r2SCAN+rVV10 run on Ba5Nb4O15 (space group No. 164) finished: bulk modulus K = 128 GPa